Computed values

## BaCdSbF (102) (P4/nmm)
r2SCAN+rVV10 results
CBM depth below vacuum (semi-local functional): 3.08 eV
semilocal ionisation potential IP = E_vac − EV: 3.64 eV

## CdIn2GeAs4 (I-4), (102) surface
r²SCAN results
remark: on the second side of (102), next to As and Ge
energy of dissociatively adsorbed H2 with adjacent fragments, using the r²SCAN functional: -0.70 eV

## AgCdBr3 (P2_1)
HSE results
computed electronic band gap: 3.02 eV

## Cu2HgSnSe2S2 (C2)
r2SCAN+rVV10 results
net magnetic moment μ: 0.00 μB per atom

## Sc5Zr4N10 (010) (C2/m)
the study of adsorption in HSE06+D4 (starting from r2SCAN's structures) results
CO adsorption energy (HSE06+D4): -1.53 eV

## Y4Ga2N (I4/mmm)
GGA-PBEsol results
E_f: -0.88 eV/atom

## Zr2S3 (Fddd), (111) surface
r²SCAN results
WF: 4.58 eV

## BaZnSbF (101) (P4/nmm)
r2SCAN+rVV10 results
E_surf: 0.63 J/m²

## Mn9Ga7 (101) (P4mm)
RPBE results
H adsorption energy (RPBE): -0.75 eV
RPBE Ead(OH): -0.67 eV
ΔE(*H) − ΔE(*OH) (GGA-RPBE): -0.08 eV

## U2Al (P6/mmm)
r²SCAN results
theoretical density: 15.19 g/cc
decomposition energy (negative if stable): 21 meV atom⁻¹
cohesive energy Ec: 4.96 eV/atom
DOS at EF: 1.43 per eV per atom

## HgSO4 (Pmn21)
derived from HSE06, and from the study of doping limits (r2SCAN, against HSE06's band edges) results
width of the Fermi-level window between the doping limits: 2.09 eV

## KAgCO3 (Ibca)
r2SCAN for the defects, against the other code's G0W0 band edges results
p-type Fermi-level pinning energy relative to the G₀W₀ valence band maximum: 0.08 eV
n-type Fermi-level limit below the G₀W₀ conduction band edge: 1.68 eV

## ScO (Pmmn)
r²SCAN results
net magnetic moment μ: 0.00 μB per atom

## RuGa2 (Fddd)
r²SCAN results
bulk modulus K: 180 GPa

## Lu4HfN5 (112) (I4/mmm)
r²SCAN results
E_surf: 1.70 J/m²

## Ca2Co2Br (P63/mmc)
r²SCAN results
theoretical density: 4.15 g/cc
decomposition energy (negative if stable): 25 meV atom⁻¹
cohesive energy Ec: 3.66 eV/atom
DOS at EF: 0.28 per eV per atom

## LaY (P6_3/mmc)
r²SCAN results
cell volume per atom: 35.3 Å3/atom

## calcio-olivine (Ca2SiO4), (100) slab
r²SCAN results
E_surf: 1.08 J/m²

## argyrodite-type Ag8TiS6
r2SCAN+rVV10 results
energy to create one sulfur vacancy on a crystal facet: 1.20 eV

## delafossite PrCuO2
HSE results
remark: 4f levels left out
computed minimum direct band gap: 3.81 eV

## Ni5Si2 (100) (P4/mmm), no spin
r²SCAN results
E_surf: 2.16 J/m²

## Pt2Sb3Te (P-3m1)
r2SCAN+rVV10 results
bulk modulus K: 62 GPa

## ordered Cd0.125Zn0.875Se (F-43m)
r2SCAN+rVV10 results
net magnetic moment μ: 0.00 μB per atom

## Ti5Sn2N3 (R-3m)
r²SCAN results
bulk modulus K: 165 GPa

## Hf2Zr6Pd3Ag (P4/mmm)
r²SCAN results
theoretical density: 9.14 g/cc
decomposition energy (negative if stable): -2 meV atom⁻¹
cohesive energy Ec: 5.57 eV/atom
DOS at EF: 0.58 per eV per atom

## ordered Ta0.5Nb1.5Se (C2/m)
r²SCAN results
net magnetic moment μ: 0.00 μB per atom

## Ba9Ca17PdO27 (P3m1)
GGA-PBEsol results
cell volume per atom: 15.6 Å3/atom

## Pr17Dy6YO36 (P1)
r²SCAN results
cell volume per atom: 16.9 Å3/atom

## Li4Sr3Si2N6 (C2/m)
r2SCAN+U ΔSCF, scaled to measurement results
estimated E_abs (Ce³⁺, lowest 4f→5d): 2.23 eV

## Y2HfO5 (Cmcm), point defect Se(i)
r2SCAN, against HSE06's band edges results
donor ionization energy ΔED from the conduction band edge: 3.83 eV
defect acceptor level above the valence band edge: 3.14 eV
deepest defect energy level (above the VBM or below the CBM, whichever is closer): 2.65 eV

## KPrMo2O8 (C2/c)
HSE results
E_f: -2.41 eV/atom

## Pd8ReSe15 (P1)
r2SCAN+rVV10 results
cell volume per atom: 20.1 Å3/atom